At the transition-state theory on optB88-vdW//r²SCAN+rVV10 (no better than guessing on published processes) level, the initial uptake of bis(2,4-dimethylpentadienyl)ruthenium after the inhibitor aniline (100 Pa; a layer with a one-molecule gap in each cell wherever it stays) on clean Ru(0001) surface versus an a-SiO2 surface with 4.1 OH groups per nm² (precursor supplied at 10 Pa) (remark: r2SCAN+rVV10 missed its lab check on sticking probabilities; first steps on ideal surfaces, not a film's selectivity; one patch of a glass that a learned potential made; the slab has a lower form; this approach missed its lab check on selectivity; uptake on Ru(0001) may be too high; uptake on SiO2 is rough) shows a log10(R_Ru(0001)/R_SiO2) for uptake at 250 °C of 4.6 and a log10(R_Ru(0001)/R_SiO2) for uptake at 350 °C of 4.3.